Crystal & Space group & Case & Theory & Remark & Surface energy γ [J m⁻²] \\
\hline
Dy$_{3}$Er$_{3}$Pb$_{2}$B$_{2}$(100) surface & Pmmm & - & r²SCAN & - & 1.19 \\
YGe$_{3}$(021) surface & Cmcm & - & r²SCAN+rVV10 & - & 1.05 \\
ZrGeTe(001) surface & P4/nmm & - & r²SCAN & - & 0.07 \\
CsCd$_{2}$InTe$_{4}$(01$\bar{1}$2) surface & P3$_{1}$21 & - & r²SCAN & - & 0.21 \\
KNaAuSb(011) surface & Pmmn & - & r²SCAN+rVV10 & may be polar & 0.51 \\
LaBN$_{2}$(110) surface & P2$_{1}$ & - & r²SCAN+rVV10 & - & 1.26 \\
SrCa$_{2}$PbSe$_{4}$(001) surface & P4/mmm & - & r²SCAN & - & 0.36 \\
BaLaAg$_{2}$O$_{4}$(101) surface & P4/mmm & - & r²SCAN & - & 0.66 \\
CoTiN$_{2}$(110) surface & I$\bar{4}$2d & - & r²SCAN & - & 1.78 \\
Cr5C4N & Amm2 & (131) surface, no spin & GGA-PBEsol & - & 4.24 \\
Cd$_{2}$InSbS$_{2}$(132) surface & Imm2 & - & r²SCAN & - & 0.40 \\
YMoB$_{4}$(211) surface & Pbam & - & r²SCAN+rVV10 & - & 2.75 \\
delafossite CuRhO$_{2}$(10$\bar{1}$1) surface & - & - & r²SCAN+rVV10 & - & 1.94 \\
Ba$_{6}$ThO$_{8}$(210) surface & Fm$\bar{3}$m & - & r²SCAN & - & 0.69 \\
chalcopyrite BeSnAs$_{2}$(110) surface & - & - & r²SCAN & - & 0.83 \\
Ba$_{2}$La$_{2}$Ga$_{9}$Al$_{3}$Th$_{2}$N$_{18}$(010) surface & P1 & - & GGA-PBEsol & - & 1.17 \\
NdCrBeB$_{3}$(110) surface & Cmmm & - & r²SCAN & - & 2.04 \\
CaTa$_{2}$O$_{6}$(201) surface & P4$_{2}$/mnm & - & r²SCAN & - & 1.04 \\
CdGa$_{2}$O$_{4}$(11$\bar{2}$6) surface & R3m & - & GGA-PBEsol & may be polar & 0.85 \\
K$_{2}$NaAgAl$_{4}$S$_{8}$(010) surface & P$\bar{1}$ & - & r²SCAN+rVV10 & perhaps lowered by a distortion & 0.52 \\
KBaBiUO7 & Imma & (103) surface & r²SCAN & may be polar & 0.89 \\
KSnSb(0001) surface & P6$_{3}$mc & - & r²SCAN+rVV10 & may be polar & 0.68 \\
Cu$_{2}$BeGeS$_{4}$(001) surface & I$\bar{4}$2m & - & r²SCAN & - & 0.65 \\
LiMgIn$_{3}$As$_{4}$(001) surface & P$\bar{4}$m2 & - & r²SCAN+rVV10 & - & 0.85 \\
DyCoO3 & Pnma & (301) surface, no spin & r²SCAN+U & may be polar & 2.02 \\
Cs$_{2}$AuH$_{2}$I(102) surface & P4/mmm & - & r²SCAN+rVV10 & - & 0.22 \\
Zr$_{3}$TiO$_{8}$(012) surface & P2$_{1}$/c & - & r²SCAN+rVV10 & - & 1.57 \\
Cu$_{2}$Si$_{2}$O$_{5}$(110) surface & I4/mmm & - & r²SCAN+U & - & 0.11 \\
SrIF$_{5}$(021) surface & Cm & - & r²SCAN & - & 0.44 \\
Na$_{2}$HfF$_{6}$(11$\bar{2}$2) surface & P$\bar{3}$m1 & - & r²SCAN & perhaps lowered by a distortion & 0.13 \\
Pd$_{5}$GeSb(101) surface & P4/mmm & - & r²SCAN+rVV10 & - & 1.55 \\
Li4CuZnGe2 & P-4m2 & (201) surface & r²SCAN+rVV10 & - & 1.05 \\